Computed values

r2SCAN gives monoclinic C14H8O2 (P21/c) (pressure: 1 GPa) a m_e* of 2.69 m_0.

r2SCAN+D4 gives beta-GaS (P63/mmc) (+1.5% uniaxial strain along [11-20], other dimensions held) a m_e* of 0.48 m_0.

r2SCAN gives rhombohedral CdAl4Sb4S (R3m) a m_e* of 0.17 m_0.

EV93 gives rhombohedral Mg2Hg2SSe3 (R3m) a m_e* of 0.10 m_0.

LDA gives tetragonal K2PbTa2O7 (I4/mmm) a m_e* of 0.44 m_0.

optB88-vdW predicts that monoclinic Ga3Al3Sb2PAs3 (Cm) (uniaxial [100] strain of -1.5%) has a m_e* of 0.21 m_0.

PBEsol gives NaN3 (R-3m) a m_e* of 1.48 m_0.

r2SCAN predicts that rhombohedral Sr3Ta2O8 (R-3m) (uniaxial [1-100] strain of -1%) (remark: doubtful: the cells may differ in a second way, such as a distortion that only some of them made, so their differences needn't come from the stated change) has a m_e* of 0.44 m_0.

r2SCAN predicts that Li2HgSiSe4 (I-42m) has a m_e* of 0.19 m_0.

rVV10 gives monoclinic C6H3Cl3 (C2/c) (remark: doubtful) a m_e* of 1.13 m_0.

PBEsol gives trigonal MgZn7S4Se4 (P3m1) a m_e* of 0.14 m_0.

rSCAN predicts that GeSi5 (C222) (-1.5% biaxial strain in the (001) plane) has a m_e* of 0.34 m_0.